First-principles data

- Ba2Pd6GaP (space group R-3m): DFT (r2SCAN) formation energy per atom -0.8 eV/atom